First-principles data

| Compound | System | Theory | Remark | Water coverage [H2O per nm²] |
|---|---|---|---|---|
| the (110) surface of anatase (I41/amd) TiO2 | with water at a chemical potential of -1.5 eV from a free molecule's energy at 0 K, lowest termination found | r2SCAN+rVV10 | not checked against measurements | 3.9 |
| the (211) surface of antipolar orthorhombic (Pbca) Hf0.5Zr0.5O2 | long axis a, with water at a chemical potential of -1.0 eV from a free molecule's energy at 0 K, lowest termination found | r2SCAN+rVV10 | not checked against measurements | 8.9 |
| the (100) surface of monoclinic (P21/c) ZrO2 | with water at a chemical potential of -1.5 eV from a free molecule's energy at 0 K, lowest termination found | r2SCAN+rVV10 | not checked against measurements | 7.2 |
| (10-10) surface of wurtzite (P63mc) AlN | with water at a chemical potential of -1.5 eV from a free molecule's energy at 0 K, lowest termination found | r2SCAN+rVV10 | not checked against measurements | 13.0 |
| exposed (111) plane of HfO2 in the polar orthorhombic Pca21 structure | polar axis c, with water at a chemical potential of -1.5 eV from a free molecule's energy at 0 K, lowest termination found, mean of both sides, with OH⁻ added on the polarization's positive face and H⁺ added on its negative one | r2SCAN+rVV10 | not checked against measurements | 1.1 |